## In4GaP2Sb3 (space group #1), In-site Zn (Zn(In)) (site 1 of 4), 1 out of 16
hybrid DFT (HSE06) results
theoretical max. energy gap near E_F: 0.305 eV
theoretical gap between the highest occupied and lowest unoccupied levels: 0.000 eV